Calculated properties

chemisorbed atomic H layer on the Ru(10-11) surface, θ_H = 10.6 atoms/nm² / rev-vdW-DF2 (remark: this method missed its lab check on pure metals) / mean adsorption energy per H atom relative to gaseous ½ H2, negative if exothermic: -0.60 eV
H-adlayer-covered stepped Rh(211), θ_H = 15.5 atoms/nm² / BEEF-vdW on rescaled rev-vdW-DF2 geometries (remark: the same calculation in rev-vdW-DF2 missed its lab check on pure metals) / mean adsorption energy per H atom relative to gaseous ½ H2, negative if exothermic: -0.26 eV
layer of atomic H on the ferromagnetic Ni(111) surface, θ_H = 10.5 atoms/nm² / BEEF-vdW on rescaled rev-vdW-DF2 geometries (remark: the same calculation in rev-vdW-DF2 missed its lab check on pure metals) / mean adsorption energy per H atom relative to gaseous ½ H2, negative if exothermic: -0.34 eV
atomic H adsorbed as a layer on the Si-terminated (021) face of ZrSi2, axes c < a < b, 9.8 H atoms/nm² / rev-vdW-DF2 (remark: this method missed its lab check on pure metals) / mean adsorption energy per H atom relative to gaseous ½ H2, negative if exothermic: -0.19 eV
chemisorbed atomic H layer on the Pd(111) surface, θ_H = 15.1 atoms/nm² / BEEF-vdW on rescaled rev-vdW-DF2 geometries (remark: the same calculation in rev-vdW-DF2 missed its lab check on pure metals) / mean adsorption energy per H atom relative to gaseous ½ H2, negative if exothermic: -0.27 eV